First-principles data

[r2SCAN+rVV10] amorphous SiO2, one H2 molecule, at one cell's lowest site, centred 3.03 Å from the nearest atom of the undisturbed glass, closest contact H to O 2.74 Å, at rest (remark: a learned potential made the glass): harmonic wavenumber ν̃ of the highest-frequency guest mode in a rigid glass matrix = 4360 cm^-1, 2nd highest harmonic eigenfrequency of the guest with the glass immobilised = 250 cm^-1, guest harm. vib. freq. (3rd highest, glass fixed) = 210 cm^-1, harmonic vibrational frequency of the guest's 4th highest mode with the glass atoms frozen = 130 cm^-1
[r2SCAN+rVV10] Si27C18O45H54 model of organosilicate glass (SiCOH) with a methyl-to-silicon ratio of 2:3, one H2O molecule, at one cell's bottleneck, in a ring of 7 Si and 7 O atoms, centred 2.22 Å from the nearest atom of the undisturbed glass, closest contact H to H 1.95 Å, at the transition state (remark: the glass is a bond-switching model; a lower path may be missing): harmonic wavenumber ν̃ of the highest-frequency guest mode in a rigid glass matrix = 3880 cm^-1, 2nd highest harmonic eigenfrequency of the guest with the glass immobilised = 3790 cm^-1, guest harm. vib. freq. (3rd highest, glass fixed) = 1560 cm^-1, harmonic vibrational frequency of the guest's 4th highest mode with the glass atoms frozen = 440 cm^-1, harmonic vibrational frequency of the guest's 5th highest mode with the glass atoms frozen = 400 cm^-1, harmonic vibrational frequency of the guest's 6th highest mode with the glass atoms frozen = 280 cm^-1
[r2SCAN+rVV10] low-k organosilicate glass (SiCOH) with a 1:3 CH3:Si ratio (Si30C10O55H30 supercell), one NH3 molecule, saddle-point configuration at one amorphous cell's bottleneck, nearest atom 2.13 Å from the bottleneck center in the gas-free matrix, minimum penetrant–matrix distance H–O 1.85 Å (remark: the glass is a bond-switching model; what the saddle joins is unconfirmed; a lower path may be missing; the top is approximate, as no saddle converged): harmonic vibrational frequency of the guest's 7th highest mode with the glass atoms frozen = 380 cm^-1, harmonic vibrational frequency of the guest's 8th highest mode with the glass atoms frozen = 340 cm^-1, harmonic vibrational frequency of the guest's 9th highest mode with the glass atoms frozen = 300 cm^-1, harmonic vibrational frequency of the guest's 10th highest mode with the glass atoms frozen = 240 cm^-1, harmonic vibrational frequency of the guest's 11th highest mode with the glass atoms frozen = 160 cm^-1